First-principles data

Calculations on a Zn atom (bonded to 4 O; 3.71 Å from the defect) at an O vacancy holding one H (charge -1; as H on metal; the missing O was bonded to 1 In, 1 Ga and 2 Zn; nearest metals Zn at 1.6 Å, Zn at 1.8 Å, Ga at 2.2 Å, In at 2.3 Å and Zn at 2.6 Å) in amorphous In-Ga-Zn oxide (In:Ga:Zn = 1:3:6) with DFT-r2SCAN (remark: such values missed their lab check; a learned potential made the glass; it may ionize in a larger cell; metals trap two of the electrons, and in HSE06 such forms are almost never as stable as charge +1) yield a ⁶⁷Zn quadrupolar coupling constant C_Q of 21.6 MHz and a quadrupolar asymmetry of 0.88.
With HSE06 on r2SCAN geometries, we obtain for a Zn atom (bonded to 5 O; to 4 O without the defect; 3.00 Å from the defect) at an O vacancy (charge +2; the missing O was bonded to 4 Zn; nearest metals Zn at 1.9 Å, Zn at 2.1 Å, Zn at 2.4 Å, Zn at 3.0 Å and Zn at 3.3 Å) in amorphous GaZnO_x (Ga/Zn = 1/2) (remark: such values missed their lab check; a learned potential made the glass) a ⁶⁷Zn quadrupolar coupling constant C_Q of -24.7 MHz.
With HSE06 on r2SCAN geometries, we obtain for a Zn atom (bonded to 3 O; 3.85 Å from the defect) at an O vacancy (charge 0; the missing O was bonded to 1 In and 3 Zn; nearest metals Zn at 1.7 Å, In at 1.8 Å, Zn at 2.1 Å, Zn at 2.2 Å and Zn at 3.2 Å) in amorphous InZnO_x (In/Zn = 1/5) (remark: such values missed their lab check; a learned potential made the glass; includes a lasting rearrangement of the glass) a ⁶⁷Zn quadrupolar coupling constant C_Q of 54.3 MHz.
With HSE06 on r2SCAN geometries, we obtain for a Zn atom (bonded to 4 O; 2.95 Å from the defect) at interstitial H (charge -1; as H on metal; nearest metals Zn at 1.8 Å, In at 2.0 Å, In at 2.1 Å, Zn at 2.9 Å and Zn at 2.9 Å) in amorphous InZnO_x (In/Zn = 1/2) (remark: such values missed their lab check; a learned potential made the glass; usually not the lowest form at this charge; includes a lasting rearrangement of the glass; the sign means little, as η is near 1) a ⁶⁷Zn quadrupolar coupling constant C_Q of -26.6 MHz.